| compound | space group | theory | magnetization M [μB/atom] |
|---|---|---|---|
| In₂Mg₂Pd | P4/mmm | r²SCAN+rVV10 | 0.00 |
| SnSr₃Te₄ | I4/mmm | r2SCAN meta-GGA | 0.00 |
| AsCHfTa | P3̄m1 | r2SCAN meta-GGA | 0.00 |
| AcSbTe | P4/nmm | rev-vdW-DF2 | 0.00 |
| H₃InK | Pm3̄m | GGA-PBEsol | 0.00 |
| Li2CoH4 | I4/mmm | r2SCAN meta-GGA | 0.00 |
| Ba₂GeO₆Si | Cm | r²SCAN+rVV10 | 0.00 |
| Ca₂InO₁₀Ta₃ | P4/mmm | r2SCAN meta-GGA | 0.00 |